compound; system; functional; remark; result
Lu-Nb co-doped m-HfO₂ (P21/c), 3.12 cat% Lu and 3.12 cat% Nb; unstressed, disorder represented by a single Hf₃₀LuNbO₆₄ quasirandom cell; HSE; -; "average clamped static dielectric constant 17.4; smallest principal component of the clamped static dielectric tensor 14.5; intermediate principal value of the clamped static dielectric tensor 17.9; largest principal low-frequency dielectric constant, clamped (fixed strain) 19.7"
clean Ge0.875Sn0.125(001)-2×1, strained to the lattice of Ge (−1.9%); reaction BH3(g) → BH2* + H* (dissociative adsorption) at the two atoms of one dimer (bare Ge and bare Ge), 2.56 nm² cell; rev-vdW-DF2//r2SCAN+rVV10; "r2SCAN+rVV10 missed its lab check on barriers; one random arrangement of the alloy; other bonds change too"; reverse barrier 0.17 eV
solid W(C3H6N2)(CO)5 (C3H6N2 has SMILES [C-]1=[NH+]CCN1); molecular crystal, space group P-1, Z = 2 in the primitive cell; r2SCAN-D4//rev-vdW-DF2; "the same calculation in rev-vdW-DF2 missed its lab check on differences between like compounds; melting and decomposition are ignored; this method overstates metal-organics' vapor pressures, on average over tenfold; a very soft mode may overstate the entropy and pressure"; "base-10 logarithm of the vapor pressure in Pa at 25 °C -2.5; base-10 logarithm of the vapor pressure in Pa at 75 °C 0.4; base-10 logarithm of the vapor pressure in Pa at 125 °C 2.5; base-10 logarithm of the vapor pressure in Pa at 175 °C 4.1; T_sub at a vapor pressure of 1 Torr 388 K"
otherwise H-covered 4H-SiC(000-1); "reaction SiH2(g) → SiH2* (addition to dangling bonds; the Si atom bridges the two sites) at two neighbouring top atoms (bare C and bare C), 0.98 nm² surface cell"; r2SCAN+rVV10; a structure isn't fully relaxed; zero-point energy correction to the reaction energy from the separated reactants to the product 0.20 eV
zinc-blende Si₀.₅Ge₀.₅; interstitial magnesium (Mgᵢ) diffusion, an ordered alloy, path: the lowest for long-range travel, charge +2; r²SCAN; not checked against measurements; "migration energy ΔE_m 0.94 eV; migration volume (positive if pressure raises the barrier) 5.1 Å3; biaxial strain sensitivity of the activation energy for migration, (001) plane, tension positive -35 meV/%; (∂E_m/∂ε)_min over orientations, uniaxial stress along [110], tension positive -38 meV/%; maximum strain derivative of the migration barrier over orientations, uniaxial stress along [110] (tensile strain positive) 4 meV/%"
substitutional F at the O site in a-InGaZnO with In:Ga:Zn = 5:1:3; O site, original bond lengths Zn–O 1.99 Å, In–O 2.08 Å, Zn–O 2.12 Å, In–O 2.19 Å; DD-PBE0; "a learned potential made the glass; not checked against measurements; one site in one model; may include the glass's own relaxation"; transition level ε(+1/-1) measured down from the CBM -0.50 eV
O-vacancy defect with both H and F introduced, close to the am-SiO₂/am-InGaZnO₄ interface in model 2; d_int = 3.2 Å (in a-InGaZnO₄, from interface #1); HISS; "one site in one model; a nearby site is lower; a lower state of another sort isn't counted; a lower structure may be missing; not checked against measurements"; "passivation reaction energy (negative if exothermic) exchanging atoms with H₂ molecules and F₂ molecules, Fermi level at mid-gap of amorphous InGaZnO₄ -5.51 eV; passivation reaction energy (negative if exothermic) from HF (Fermi level at mid-gap of amorphous InGaZnO4) -2.47 eV"
gaseous Cu(vtms)Cl; vtms: vinyltrimethylsilane, SiC5H12; ωB97X-D3(BJ); -; dipole moment μ 6.47 D
wurtzite GaN with Sc on 8.33% of the cation sites; (0001) film at +2% biaxial strain, one quasi-random Ga44Sc4N48 cell; r2SCAN+rVV10; the same calculation in HSE06 missed its lab check; calculated VBM–CBM gap (counting any defect levels) 2.26 eV
gas-phase electron-impact dissociative ionization AuCl(PF₃) + e⁻ → PF₃⁺ + AuCl + 2e⁻; -; PBE0-D3(BJ)//ωB97X-D3(BJ); not checked against measurements; 0 K thermochemical limit for the reaction 13.58 eV
CF₃C(O)CC(CF)O* → CC(O)CC(CF₃)O* + F* on the Al-terminated θ-CuAl₂(001) surface; -; harmonic transition-state theory on rev-vdW-DF2; "this method missed its lab check on barriers; the surface itself rearranges"; "log10 of the rate constant of the forward reaction in s⁻¹ at 200 °C 10.2; log10 of the rate constant of the forward reaction in s⁻¹ at 300 °C 10.7; log10 of the rate constant of the forward reaction in s⁻¹ at 400 °C 11.1; log10(k_rev/s⁻¹) at 300 °C, per site at unit coverages -6.3"
amorphous InGaZnO₄ (a-InGaZnO₄); Zn atom (bonded to 4 O at 1.94 to 2.06 Å), quenched sample no. 4, free of defects; r2SCAN with semicore states; "such values missed their lab check; a learned potential made the glass"; ⁶⁷Zn quadrupolar coupling constant C_Q 19.9 MHz
GaFI + F⁻ channel of DEA to gaseous GaF₂I; -; PBE0-D3(BJ)//ωB97X-D3(BJ); not checked against measurements; 0 K thermochemical limit for the reaction 1.68 eV
electron-induced loss of a singly charged fluorine cation from gas-phase SnF₃Br leaving neutral SnF₂Br and 2 free electrons; -; r2SCAN-D4//ωB97X-D3(BJ); not checked against measurements; 0 K thermochemical limit for the reaction 22.01 eV
Al(CH₃)₃Br(a) → Al(CH₃)₂Br(a) + CH₃(a), Al₃Sc(111), Al/Sc termination; -; RPBE//rev-vdW-DF2; "this method puts whole depositions too far uphill; an adsorbate has partly split"; ΔE of reaction with adsorbates at infinite separation -0.36 eV
solution equilibrium HNO₂ ⇄ NO₂⁻ + H⁺ (solvent: water); ligand, in any protonation state: nitrite; ωB97M-V/SMD//B3LYP-D4 with 12 explicit outer waters plus a DLPNO-CCSD(T) correction found without them; the method's mean absolute error on like measurements is 1.0 log units; acid ionization constant (pK_a) at 25 °C 2.7